Simulation summary

Task: estimate the r2SCAN+rVV10 result for H2S adsorbate on a clean amorphous HfO2 substrate (non-dissociative adsorption, θ = 0.84 nm⁻²) (remark: one small patch, and a learned potential made the glass; at best metastable, as a reacted form is lower in r2SCAN+rVV10).
Answer: net atoms-in-molecules (Bader) charge on the adsorbate 0.03 e and vacuum level shift ΔE_vac due to adsorption -0.13 eV

Q: What does rev-vdW-DF2 give for Al(CH3CH(CH2)CH3)(N(CH3)2) adsorbed on Al/Sc-terminated Al3Sc(111)?
A: The net QTAIM charge on the adsorbate is -0.04 e, the adsorbate-induced work function change, one adsorbate per 1.16 nm² is -0.47 eV and the highest-frequency harmonic mode of the adsorbate is 2998 cm⁻¹.

Q: What does rev-vdW-DF2 give for NH2N on Rh(211)?
A: The net QTAIM charge on the adsorbate is -0.19 e, the adsorbate-induced work function change, one adsorbate per 1.07 nm² is -0.46 eV and the highest-frequency harmonic mode of the adsorbate is 3450 cm⁻¹.

Task: estimate the r2SCAN+rVV10 result for MeOH adsorbed on amorphous Si3N4 with 4.3 NH2 and 4.3 NH per nm² (non-dissociative adsorption, θ = 0.86 nm⁻²) (remark: one small patch, and a learned potential made the glass; the surface is metastable, as it has a lower form).
Answer: net atoms-in-molecules (Bader) charge on the adsorbate -0.05 e and vacuum level shift ΔE_vac due to adsorption 0.11 eV

Task: estimate the rev-vdW-DF2 result for CH3C(C)CHC(C)CH3 adsorbed on Ru(0001) precovered with 3.9 N per nm² (1.02 nm² cell) (remark: the layer rearranges into a higher form than its reference, and a lower one may exist; the search may have missed a lower arrangement of the layer).
Answer: net QTAIM charge on the adsorbate -0.85 e, change in surface work function after adsorption -0.88 eV and highest-frequency harmonic mode of the adsorbate 3028 cm⁻¹

Task: estimate the r2SCAN+rVV10 result for TiCl4 on the bare p(2×2)-reconstructed Ge(100) surface with buckled dimers (non-dissociative adsorption, θ = 0.78 nm⁻²).
Answer: net atoms-in-molecules (Bader) charge on the adsorbate -0.47 e and vacuum level shift ΔE_vac due to adsorption 0.46 eV

Q: What does rev-vdW-DF2 give for Al(CH3CH(CH2)CH3)(Me-amd) adsorbed on Al/Co-terminated CoAl(110) (Me-amd: N,N'-dimethylacetamidinate)?
A: The net QTAIM charge on the adsorbate is 0.57 e, the adsorbate-induced work function change, one adsorbate per 1.6 nm² is -0.83 eV and the highest-frequency harmonic mode of the adsorbate is 3039 cm⁻¹.

Task: estimate the r2SCAN+rVV10 result for the NbCl5 adsorption complex on OH-covered amorphous SiO2, with 4.1 OH groups/nm² (non-dissociative adsorption, θ = 0.69 nm⁻²) (remark: one small patch, and a learned potential made the glass; the surface is metastable, as it has a lower form).
Answer: net atoms-in-molecules (Bader) charge on the adsorbate -0.05 e and vacuum level shift ΔE_vac due to adsorption 0.32 eV

Q: What does r2SCAN+rVV10 give for HCl/hydroxylated m-ZrO2(001), bridging OH density 7.5 nm⁻² (non-dissociative adsorption, θ = 0.93 nm⁻²) (remark: at best metastable, as a reacted form is lower in r2SCAN+rVV10)?
A: The net atoms-in-molecules (Bader) charge on the adsorbate is -0.03 e and the vacuum level shift ΔE_vac due to adsorption is 0.17 eV.

Task: estimate the r2SCAN+rVV10 result for TaF5 adsorbed on bare TiN(100) (coverage 0.86 per nm², intact).
Answer: net atoms-in-molecules (Bader) charge on the adsorbate -0.67 e and Φ(with adsorbate) − Φ(without adsorbate) 1.29 eV

Task: estimate the r2SCAN+rVV10 result for Zr(NMe2)4 adsorbed on hydroxylated hexagonal La2O3(0001), with 10.0 OH per nm² (non-dissociative adsorption, θ = 0.83 nm⁻²) (remark: one of several forms of this termination; the surface is metastable, as it has a lower form).
Answer: net atoms-in-molecules (Bader) charge on the adsorbate -0.08 e and vacuum level shift ΔE_vac due to adsorption 0.98 eV

Task: estimate the r2SCAN+rVV10 result for O2 adsorbed on bare Pd(111) (coverage 0.95 per nm², intact).
Answer: net atoms-in-molecules (Bader) charge on the adsorbate -0.66 e, Φ(with adsorbate) − Φ(without adsorbate) 0.19 eV and adsorbate spin magnetic moment from Hirshfeld partitioning (absolute value) 0.00 μ_B